First-principles data

Task: estimate the r²SCAN+rVV10 result for the reaction [C4H9S]* + Mo(C6H6)2 → [C4H9S]Mo(C6H6)* + C6H6 at a full inhibitor layer of butanethiol (bound by BuSH → C4H9S* + ½ H2; 6.1 per nm²), less one molecule per cell, on bare W(110) (1.48 nm² cell) (remark: the reference layer relaxed to a lower form).
Answer: Mo–S distance of the forming or breaking bond in the activated complex 2.55 angstrom, reacting Mo-C distance at the transition state, shortest of 6 2.34 angstrom and reacting Mo-C distance at the transition state, longest of 6 4.07 angstrom

Q: What does r²SCAN+rVV10 give for the reaction [C6H13S]* + MoCl5 → Cl* + [C6H13S]MoCl4* at a full inhibitor layer of hexanethiol (bound by HexSH → C6H13S* + ½ H2; 5.9 per nm²), less one molecule per cell, on bare Mo(110) (1.54 nm² cell) (remark: the reference layer relaxed to a lower form)?
A: The shorter reacting Mo-S distance at the transition state is 3.47 angstrom, the longer reacting Mo-S distance at the transition state is 3.58 angstrom, the shorter reacting Mo-Cl distance at the transition state is 2.44 angstrom and the longer reacting Mo-Cl distance at the transition state is 2.78 angstrom.